Calculated properties

Calculations on NiIr7 in Fm-3m with r²SCAN yield a density of 20.95 g/cm3, a decomposition energy ΔEd (compound minus competing phases) of 19 meV per atom, a cohesion energy of 6.80 eV atom⁻¹ and a D(EF) of 0.74 per eV per atom.

With r²SCAN, we obtain for Co3Sn4(001) surface in C2/m a specific surface energy of 1.07 J/m².

With r2SCANh, we obtain for Mg8TiBe8Sn15P32 in P-4 a magnetization M of 0.00 μB/atom.

Calculations on La4Ga3Si3ClF in R3m with r2SCAN+rVV10 yield a mean atomic volume of 22.6 Å³/atom.

With r2SCAN+rVV10, we obtain for AcPS in Pnma a density of 6.34 g/cm3, a decomposition energy ΔEd (compound minus competing phases) of -48 meV per atom and a cohesion energy of 5.39 eV atom⁻¹.

Calculations on ordered Mg0.5Cd0.5SiAs2 in I-4 with r2SCAN+rVV10 yield an E_f of -0.30 eV atom⁻¹.

With r²SCAN, we obtain for Zn2In4Se7S in R3m a magnetization M of 0.00 μB/atom.

With r²SCAN, we obtain for CaCuAu in Pnma a magnetization M of 0.00 μB/atom.

With r²SCAN, we obtain for ordered CuAsTe0.5Se0.5 in Pmn2_1 an E_f of -0.12 eV atom⁻¹.

Calculations on Sc4NiPd3(211) surface in Im-3m (nonmagnetic calculation) with r²SCAN yield a work function Φ of 3.47 eV.

Calculations on PtCuBe2(100) surface in Fm-3m with r²SCAN yield a specific surface energy of 1.87 J/m².

With r2SCAN+rVV10, we obtain for ordered ZnSn0.5Si0.5N2 in Pmn2_1 a density of 5.94 g/cm3, a decomposition energy ΔEd (compound minus competing phases) of 20 meV per atom and a cohesion energy of 4.40 eV atom⁻¹.

With r²SCAN, we obtain for CuAlSi2N4(110) surface in I-4 a specific surface energy of 3.17 J/m².

Calculations on Ca3LaH9 in P3m1 with DD-r2SCANH with spin-orbit coupling yield an excess of the smallest direct bandgap over the fundamental bandgap at the DD-r2SCANH level of 0.36 eV.

Calculations on Lu2YSiC in Cmcm with GGA-PBEsol yield an E_f of -0.55 eV atom⁻¹.

With r²SCAN, we obtain for K4Sc14Se21(001) surface in C2/m a work function Φ of 0.98 eV.